Calculated properties

With PBE+D3(BJ), we obtain for a sheet of ZrSnS4 in P2/m (3 layers) a cleavage energy of 0.38 J m⁻².
With PBEsol, we obtain for a neutral Ti vacancy (VTi) in Ti2AlN MAX phase (pure-element reservoirs, 32-atom supercell) a ΔE_f of 3.86 eV.
With PBE, we obtain for hexagonal close-packed Pd a near-Fermi-level density of states (DOS, window half-width ≈ 0.2 eV) of 2.298 states/eV per atom and an average Fermi velocity of 2.493 10⁵ m/s.
Calculations on 1T-PtSe2 in P-3m1, #164 with optB88-vdW (remark: doubtful: it includes the strain energy of another functional's geometry) yield a formation enthalpy of -0.35 eV atom⁻¹.
Calculations on trigonal Al1 Ga1 In1 N3(11-20) in P3m1, #156 (9.8 Å thick film) with vdW-DF2 yield an E_vac − E_CBM of 4.51 eV.
With LDA, we obtain for I incorporated on the Se sublattice (ISe) in trigonal Ga4 S3 Se1 in P3m1, #156 (doped at 1 in 4, biaxially strained by -2.4% in the (0001) plane) a calculated widest band gap in the vicinity of the Fermi level of 1.230 eV and a calculated gap between the highest occupied and lowest unoccupied levels of 0.000 eV.
Calculations on a (100)-cut slab of Ge1 Ru2 Si1 (t ≈ 10 Å, outermost Ge atoms replaced with Pb) with PBE yield an average nearest-neighbour interatomic distance of 2.463 Å, a height difference Δz between the highest and lowest atoms of 9.373 Å and a substituent–host NN distance in the slab of 2.806 Å.
Calculations on a neutral Si vacancy (VSi) in tetragonal Ge1 O4 Si1 in P-42_1m, #113 (24-site supercell) with LDA (remark: doubtful: the moment doesn't fit the electron count, so bands are partly filled on this k-mesh) yield a total spin magnetic moment of the cell of 3.088 μ_B and a maximum local spin moment of 0.461 μ_B.
With PBEsol, we obtain for monoclinic Pd1 S1 Se1 in P2_1/c, #14 a cell length a of 5.609 Å, a b-axis length of 5.700 Å, a mass density of 6.111 g/cm³, an average nearest-neighbour interatomic distance of 2.283 Å, an interaxial angle β in the conventional cell of 91.27 deg and a shortest interatomic distance of 2.113 Å.
Calculations on a (110) film of Ca (about 14 Å thick, with Mg for the outermost Ca) with AM05 yield a vacuum work function of 3.31 eV.
With LDA, we obtain for the (110) surface of IrMn in P4/mmm (3.7 Å film) a surface energy γ of 3.67 J m⁻².
With PBE, we obtain for Sn incorporated on the Ga sublattice (SnGa) in corundum-type Ga2O3 (1 out of 16) (remark: doubtful: it includes the strain energy of another functional's geometry) a substitutional energy of 2.27 eV.
With PBEsol, we obtain for tetragonal Al2 Cu1 Ru1 in P4/mmm, #123 a N(E_F) of 0.308 states/eV per atom and an average Fermi velocity of 6.474 10⁵ m/s.
With PBE, we obtain for monoclinic Hf1 O4 Ti1 in P2/c, #13 a cell volume per atom of 13.0 Å3/atom.
With PBE, we obtain for monoclinic Cd5 Pb1 S4 Se1 Te1 in Cm, #8 a cell volume per atom of 30.0 Å3/atom.
With PBEsol, we obtain for orthorhombic Ni1 Ru3(110) in Pmmm, #47 (8.6 Å thick film) a vacuum work function of 5.21 eV.